DFT results

Q: What does r²SCAN give for substitutionally W-doped Zn2SnO4 (P4122) (12.5% of Sn sites, 1.5×10²¹ cm⁻³) (neutral dopants on a regular lattice, r2SCAN cell of the dopant-free crystal, SOC off) (remark: not checked against measurements; dopant states pin the Fermi level, so the carrier count is an estimate)?
A: The Fermi level above the conduction band edge is 0.563 eV.

Q: What does optB88-vdW//rev-vdW-DF2 give for atomic H adsorbed on Ru(10-15) precovered with 1.8 dmpd per nm² (1.69 nm² cell, dmpd: 2,4-dimethylpentadienyl) (remark: the same calculation in rev-vdW-DF2 missed its lab check on clean surfaces)?
A: The formation energy (against H2(g)) is -0.67 eV.

Task: estimate the HISS result for a single H trapped at an O vacancy in amorphous In–Al–O with an In:Al cation ratio of 2:1 (site mean, E_F set to the CBM, μ values = ½E(O2) and ½E(H2)) (remark: a learned potential made the glass; not checked against measurements; some of its traps are shallow in r2SCAN, and may ionise in a larger cell; at some sites another trap is over 1 eV lower).
Answer: formation energy (charge -1) 4.54 eV

Q: What does HSE06 on r2SCAN geometries give for a Zn atom (bonded to 5 O; to 4 O without the defect; 3.91 Å from the defect) at interstitial H (charge -1; as H on metal; nearest metals Ga at 1.7 Å, In at 1.8 Å, Zn at 3.0 Å, In at 3.0 Å and Zn at 3.1 Å) in In-Ga-Zn oxide (amorphous, 2:1:2 metal atomic ratio) (remark: such values missed their lab check; a learned potential made the glass; usually not the lowest form at this charge; includes a lasting rearrangement of the glass)?
A: The quadrupole coupling C_Q of ⁶⁷Zn is -28.2 MHz.